Computed values

When the gas-phase DEA reaction MoOBr2 + e⁻ → MoBr2⁻ + O is calculated with CCSD(T)//ωB97X-D3(BJ) (remark: not checked against measurements; a large triples correction), the thermochemical threshold energy at 0 K is 4.10 eV.

We ran DD-RSH-CAM on a W-on-Al substitution (W_Al) in zinc-blende aluminum phosphide (F-43m, cubic) and found that its distance from the W atom to its nearest neighbour, P (charge +2) is 2.33 Å, its displacement of the W atom from the lattice site (charge +2) is 0.06 Å, its distance from the W atom to its nearest neighbour, P (charge +1) is 2.37 Å, its displacement of the W atom from the lattice site (charge +1) is 0.05 Å, its distance from the W atom to its nearest neighbour, P (charge 0) is 2.39 Å and its displacement of the W atom from the lattice site (charge 0) is 0.05 Å.

We ran RPBE//rev-vdW-DF2 on the reaction Al(iPr-amd)(C2H5)* → Al(iPr-amd)* + C2H5* on Al-terminated θ-CuAl2(001) (iPr-amd: N,N'-diisopropylacetamidinate) (remark: this method puts whole depositions too far uphill) and found that its reaction energy (each species adsorbed separately) is 0.23 eV.

We ran harmonic transition-state theory on r²SCAN+rVV10//rev-vdW-DF2 on CH3C(CH3)(O)N* dissociation to CH3C(CH3)N* + O* at the (111) surface of copper (remark: the same calculation in rev-vdW-DF2 missed its lab check on barriers) and found that its log10 of the forward rate constant in s⁻¹ (200 °C) is 11.5, its log10 of the forward rate constant in s⁻¹ (300 °C) is 11.8, its log10 of the forward rate constant in s⁻¹ (400 °C) is 12.0 and its log10 of the backward rate constant in s⁻¹ (300 °C, per site at unit coverages) is 4.1.

We ran DLPNO-CCSD(T)/CBS//B3LYP-D4 plus ωB97M-V/SMD solvation on acid hydrolysis of the Si–O bond in the SiO2 cluster model Si(OH)2F-OSiH3 by aqueous H3O⁺ (with 3 extra explicit water molecules and 1 M etchant, via an associative route) (remark: this method missed its lab check; probably too high, as the hydronium must stay beside the bond) and found that its Gibbs energy barrier at 25 °C (largest rise from the reactants or any minimum reached first) is 95.5 kJ/mol and its log10 of the Eyring rate per bond in s⁻¹ (25 °C, 1 mol/L of etchant) is -3.9.

When the reaction Mo(C6H6)2 → Mo(C6H6)* + C6H6 at a full inhibitor layer of bis(dimethylamino)dimethylsilane (bound by SiMe2(NMe2)2 + H* → SiC4H12N* + C2H7N; 1.8 per nm²), less one molecule per cell, on amorphous Al2O3 with 7.2 OH per nm² (1.11 nm² cell, gas at 10 Pa) is calculated with transition-state theory on HSE06-D3(BJ)//r²SCAN+rVV10 (remark: not checked against measurements; a structure isn't fully relaxed; from a constrained structure, not a true saddle; one patch of a glass that a learned potential made; the slab has a lower form; the true top may be higher; with estimated vibrations), the log10 of the net rate per site in s⁻¹, ignoring competing reactions (150 °C) is -16.5, the log10 of the net rate per site in s⁻¹, ignoring competing reactions (250 °C) is -12.4 and the log10 of the net rate per site in s⁻¹, ignoring competing reactions (350 °C) is -9.9.

We ran scalar-relativistic r²SCAN on an isolated pair of neutral Li and Be atoms (lowest electronic state found) and found that its highest occupied orbital energy (2 Å apart) is -2.99 eV and its highest occupied orbital energy (2.2 Å apart) is -3.07 eV.

When the aqueous cleavage of the Ge-H bond of Ge(GeH3)2F-H (a cluster model of germanium) by F⁻ (3 further explicit waters, etchant at 1 mol/L, associative path) is calculated with LC-ωPBE-D3(BJ)/SMD//B3LYP-D4 (remark: this method missed its lab check; ωB97M-V's barriers for Ge and SiGe are far above those from measured etch rates), the Gibbs energy barrier at 25 °C (largest rise from the reactants or any minimum reached first) is 167.6 kJ/mol and the log10 of the Eyring rate per bond in s⁻¹ (25 °C, 1 mol/L of etchant) is -16.6.

We ran r2SCAN on an In atom (bonded to 5 O; 3.73 Å from the defect) at interstitial H (charge -1; as H on metal; nearest metals Zn at 1.7 Å, Zn at 1.7 Å, Ga at 2.8 Å, Zn at 3.0 Å and In at 3.1 Å) in amorphous indium gallium zinc oxide with an atomic ratio of In:Ga:Zn = 5:1:6 (remark: such values missed their lab check, which had only other elements; a learned potential made the glass; usually not the lowest form at this charge) and found that its quadrupole coupling C_Q of ¹¹⁵In is -269 MHz and its field-gradient asymmetry η is 0.68.

We ran HSE06-D3(BJ)//r²SCAN+rVV10 on TiI4 adsorbed on NH2/NH-terminated amorphous Si3N4 (4.3 NH2/nm², 4.3 NH/nm²) (in-plane cell area 1.16 nm²) (remark: not checked against measurements; one patch of a glass that a learned potential made; the slab has a lower form) and found that its molecular adsorption energy (negative if bound) is -1.85 eV.

We ran HSE06 on the Mo interstitial (Mo_i) in baddeleyite-type hafnia (charge +1, spin 1/2, about C1 symmetry, nucleus: Mo with 6 O at 2.10 to 2.23 Å and 3 Hf at 2.58 to 2.70 Å, part of the defect and with the most spin) (remark: transition-metal guests' couplings missed their lab check; the orbital term is left out, and may be large) and found that its principal ⁹⁵Mo hyperfine value (smallest in size) is -3.82 MHz, its principal ⁹⁵Mo hyperfine value (middle in size) is -20.5 MHz, its principal ⁹⁵Mo hyperfine value (largest in size) is -71.8 MHz and its core-polarization part of the isotropic ⁹⁵Mo hyperfine coupling is 13.7 MHz.

When the polar dissociation of an isolated GaCl2(PH3) molecule to GaCl2⁻ and PH3⁺ by electron impact is calculated with PBE0-D3(BJ)//ωB97X-D3(BJ) (remark: not checked against measurements), the thermochemical threshold energy at 0 K is 7.25 eV.

When C_i diffusion in cobalt aluminide (CoAl) (Pm-3m, cubic) is calculated with RPBE on rescaled r²SCAN geometries (remark: not checked against measurements; run without spin, though r2SCAN would give the crystal moments), the migration barrier for diffusion in three dimensions (without zero-point energy) is 0.62 eV and the migration barrier for diffusion in three dimensions (with zero-point energy from r2SCAN) is 0.58 eV.

We ran LAK on r²SCAN geometries on a Ga atom (bonded to 4 O; 3.39 Å from the defect) at an O vacancy (charge +2; the missing O was bonded to 1 Ga and 2 Zn; nearest metals Zn at 1.9 Å, Ga at 2.1 Å, Zn at 2.6 Å, Zn at 2.8 Å and Zn at 3.3 Å) in non-crystalline InGaZnO4 (remark: such values missed their lab check; a learned potential made the glass; the sign means little, as η is near 1) and found that its quadrupole coupling C_Q of ⁷¹Ga is -28.7 MHz.

When the 180° domain wall on (110) in tetragonal PbTiO3 (at -1% biaxial strain across the polar axis) is calculated with r2SCAN (remark: not checked against measurements), the wall energy is 278.5 mJ/m², the barrier for the whole wall to move one step is 463.6 mJ/m² and the change in polarization across the wall is 244.9 μC/cm².

When dissociation of adsorbed SiH3Br into SiH2Br* and H* on Si-terminated TaSi2(10-12) is calculated with harmonic transition-state theory on RPBE//rev-vdW-DF2 (remark: it probably has a faster way to split), the log10 of the backward rate constant in s⁻¹ (300 °C, per site at unit coverages) is -0.3 and the log10 of the reaction probability per collision from the gas (300 °C) is -12.2.

We ran RPBE//rev-vdW-DF2 on cyclo-CH2CH2CH2CH2CH2CH2 adsorbed on Ru(10-15) (remark: the same calculation in rev-vdW-DF2 missed its lab check) and found that its adsorption energy (negative if bound) is 0.26 eV and its formation energy (against CH4(g) and H2(g)) is 4.98 eV.

We ran r²SCAN with semicore states on an O atom (bonded to 1 In and 2 Ga at 1.83 to 2.28 Å) in amorphous InGaO_x (In/Ga = 1/2) (defect-free quenched configuration #2) (remark: such values missed their lab check; a learned potential made the glass) and found that its quadrupole coupling C_Q of ¹⁷O is -5.30 MHz.

We ran rev-vdW-DF2 on molybdenum oxytetrachloride (MoOCl4) (P-1, triclinic) (remark: has imaginary modes) and found that its highest phonon frequency, without LO-TO splitting is 1001 cm-1, its zero-point energy is 0.043 eV/atom and its vibrational entropy at 298 K per mole of formula units is 198.1 J/(mol K).

We ran transition-state theory on optB88-vdW//r²SCAN+rVV10 on Mo(CO)6 adsorbed on a full inhibitor layer of butanethiol (bound by BuSH → C4H9S* + ½ H2; 5.9 per nm²), less one molecule per cell, on clean molybdenum (110) surface (1.54 nm² surface unit cell, gas-phase pressure of 10 Pa) (remark: not checked against measurements; with estimated vibrations) and found that its log10 of the equilibrium fractional coverage by the intact molecule, ignoring reactions (250 °C) is -8.7.

When the reactant complex of the gas-phase reaction CoCp(CO) + B(OH)(OSiH3)2 → CoH(OB(OSiH3)2)Cp(CO) (triplet; second reactant: a molecular model of boron's hydroxyl; surface modeled: silica) is calculated with ωB97M-V//ωB97X-D3(BJ) (remark: not checked against measurements), the enthalpy at 298 K relative to the separated reactants is -42.9 kJ/mol.

When Al2YSi2 (P-3m1, trigonal) (crystal structure from r2SCAN) is calculated with r²SCAN with spin–orbit coupling + Boltzmann transport with a constant mean free path (remark: the same calculation in r2SCAN missed its lab check; so anisotropic that a polycrystal's value can lie far from the mean), the ordinary weak-field Hall coefficient at 295 K (negative if electron-like) (field along a) is -7.71 ×10⁻¹⁰ m³/C, the ordinary weak-field Hall coefficient at 295 K (negative if electron-like) (field along c) is -2.43 ×10⁻¹⁰ m³/C and the ordinary weak-field Hall coefficient at 295 K (negative if electron-like) (averaged over directions) is -5.95 ×10⁻¹⁰ m³/C.

We ran binary-encounter-Bethe (BEB) theory on Hartree-Fock orbitals with an ωB97M-V threshold on gaseous TaClBr3 (name: tribromochlorotantalum) (remark: not checked against measurements; Hartree-Fock's electronic state may differ from DFT's) and found that its electron-impact ionization rate coefficient (Maxwellian electrons, kT = 2 eV) is 5.6e-16 m³/s, its electron-impact ionization rate coefficient (Maxwellian electrons, kT = 3 eV) is 4.2e-15 m³/s, its electron-impact ionization rate coefficient (Maxwellian electrons, kT = 5 eV) is 2.7e-14 m³/s and its electron-impact ionization rate coefficient (Maxwellian electrons, kT = 10 eV) is 1.4e-13 m³/s.

We ran rev-vdW-DF2//r²SCAN+rVV10 on the etch step (*O)SiF3 + H2S(g) → *OH + SiF3(SH)(g) (H2S breaking the last Si-O back bond; once the site has reacted with 2 HF) on a-SiO2 (4.1 OH/nm²) (Si site, reactant r(Si-F) = 1.56, 1.57, 1.57 Å and r(Si-O) = 1.60 Å, rupture of the 1.60 Å bond, A_cell = 1.45 nm²) (remark: not checked against measurements; a better way to the gas may need less; one patch of a glass that a learned potential made; one site of one small amorphous model; the surface is metastable, as it has a lower form) and found that its desorption energy of the gaseous product is 0.46 eV.

When the gas-phase dissociation IrCp(CO)(CNMe) → IrCp(CO) + CNMe (CNMe: methyl isocyanide) is calculated with ωB97M-V//ωB97X-D3(BJ) (remark: not checked against measurements; a ground state's spin is unsure), the bond dissociation energy at 0 K is 2.86 eV.

We ran PBEsol on rescaled r²SCAN geometries on the O-P pair (interstitial O and P on Al's site) in Al (Fm-3m) (108-site supercell) (remark: not checked against measurements; takes r2SCAN's k-mesh correction, which is too large for this functional) and found that its binding energy (of the most stable configuration found, positive if they attract) is 0.094 eV.

We ran r²SCAN+rVV10 on the reaction La* + 3 F* + 3 Hacac(g) → La vacancy + La(acac)3(g) + 3 HF(g) at a top La atom (originally bonded to 9 F) on LaF3(0001) slab (1.33 nm² slab cell) (remark: this method missed its lab check on which materials etch) and found that its overall reaction energy per atom removed is 5.66 eV.

We ran r2SCAN on an O atom (bonded to 2 In and 1 Zn at 1.89 to 2.11 Å) in amorphous InZnO_x (In/Zn = 1/2) (defect-free quenched configuration #1) (remark: such values missed their lab check; a learned potential made the glass) and found that its quadrupole coupling C_Q of ¹⁷O is 4.82 MHz and its field-gradient asymmetry η is 0.12.

We ran r²SCAN+rVV10 on bis(ethylbenzene)molybdenum adsorbed on a full inhibitor layer of acetylacetone (enol) (bound by Hacac → C5H7O2* + ½ H2; 3.4 per nm²) on clean TiN (100) facet (in-plane cell area 1.78 nm²) and found that its shortest distance from the molecule's C to an inhibitor's H is 2.58 Å, its height of the precursor's Mo above the undisturbed layer's top heavy atom is 4.1 Å and its net Bader charge of the adsorbed molecule is 0.00 e.

When the reaction RhCp(CO)2* → RhCp(CO)* + CO* on Rh(111) precovered with 1.3 (Cp) per nm² (slab cell with a surface area of 1.57 nm²) is calculated with r²SCAN+rVV10//rev-vdW-DF2 (remark: the same calculation in rev-vdW-DF2 missed its lab check on clean surfaces' barriers; the slab's lower magnetic state isn't used), the energy of the transition state relative to the gas-phase reactant is -3.60 eV.

When the Sb interstitial (Sb_i) in wurtzite aluminum nitride (at the global minimum of its migration energy profile) is calculated with r2SCAN (remark: depends on the cell's size; a rival form or path lies close; not checked against measurements), the relaxation volume (charge -1, Fermi level at the valence band top) is 29.5 Å³ and the relaxation volume (charge -1, Fermi level at the conduction band bottom) is 22.8 Å³.

We ran G0W0 from r²SCAN + r²SCAN relaxation energies on an As-on-Mg substitution (As_Mg) in rock-salt magnesium oxide (remark: an unsure finite-size correction; the host's gap may be too narrow; not converged with the cell's size; not checked against measurements) and found that its transition level above valence band (+3/+1) is 3.17 eV and its transition level above valence band (-2/-3) is 6.95 eV.